InGaZnO4 (amorphous, quench rate = 3 K/ps), O atom (bonded to 1 In, 1 Ga and 1 Zn at 1.87 to 2.04 Å), pristine, quenched model 2 by r2SCAN with semicore states (remark: such values missed their lab check; a learned potential made the glass) => electric quadrupole coupling constant C_Q of the O-17 nucleus 5.73 MHz